{"compound": "InGaN₂", "space_group": "P4̄m2", "method": "MS2", "remark": "doubtful: the gap is so narrow that the bands may be inverted", "effective mass of electrons [m_e]": 0.04}